crystal; space group; system; theory; strain energy [meV per atom]; average of the two in-plane principal stresses (tension taken as positive) [GPa]
tetragonal ordered SrHf0.5Zr0.5O3; I4/m; +0.8% equibiaxial strain in (001); PBEsol; 1.434; 2.380